compound; space group; system; functional; result; experiment
Fe2Pd7; Fmmm; neutral H interstitial, 27-atom cell, Fe-rich; DFT-PBEsol; defect formation enthalpy ΔH_f -0.10 eV; -
Na2ScCrSe4; P2/m; Se-site As (As_Se) (next to 1 Cr, 3 Na and 2 Sc), 1 in 16; r2SCAN+rVV10; "cell spin magnetic moment 11 μB; maximum local spin moment 3.064 μB"; -
MoIr3; P63/mmc; Pd substituting for Ir, 1 in 18; r2SCAN+rVV10; energy of substitution 0.80 eV; -
kyanite (Al2SiO5); -; Si-site In (In_Si) (site 1 of 2), 1 in 4; DFT-r2SCAN; "calculated largest eigenvalue gap in the neighborhood of the Fermi level 4.353 eV; calculated gap between the highest occupied and lowest unoccupied levels 0.606 eV"; undoped Al2SiO5 (kyanite, P-1): band gap = 9.4 eV (300 K, normal-incidence specular reflectance)